{"compound": "Zr-site In in amorphous Cu50Zr50", "system": "mean over sites", "method": "PBEsol on r²SCAN geometries", "remark": "not checked against measurements; a learned potential made the glass; only 1 site gave a value", "E_sub (vs. bulk In and bulk Zr) [eV]": -0.29}